formula & space group & system & method & a-axis lattice constant [Å] & unit-cell edge length b [Å] & unit cell dimension c [Å] & per-atom volume change ΔV/V$_0$ [%] \\
\hline
Nb8Fe2PdSb4 & C2 & Mo substituting for Nb, 1 in 16 & r2SCAN meta-GGA & 11.66 & 10.55 & 4.911 & -0.558 \\